Computed values

PET-OMAD-S (machine-learned potential) predicts that ordered YSc<sub>0.5</sub>Ga<sub>0.5</sub>N<sub>2</sub> (P4mm) has an energy of formation of -1.4 eV/atom.
DFT-r2SCAN predicts that MgLiBi (P4/nmm) has a density of states within about 0.2 eV of the Fermi level of 0.166 states/eV per atom.
r²SCAN+rVV10 gives moncheite (platinum ditelluride) a density of states within about 0.2 eV of the Fermi level of 0.392 states/eV per atom, a mean Fermi velocity of 5.586 10⁵ m/s, a shear modulus (Hill average) of 34.21 GPa, a Young's modulus (Hill average) of 85.28 GPa, an elastic constant C11 of 163.9 GPa and an elastic constant C12 of 53.02 GPa.
mBJ predicts that ZnSiN<sub>2</sub> (zinc silicon nitride) (R3m) (under 10 GPa) has a computed smallest direct gap of 1.504 eV.